First-principles data

Task: estimate the PBEsol result for FrLiS (space group Cmcm).
Answer: calculated Eg 1.85 eV

Task: estimate the HSE06 result for Mg2CdHg4S7 (space group R3m) (+0.5% biaxial strain in the (0001) plane).
Answer: calculated Eg 1.09 eV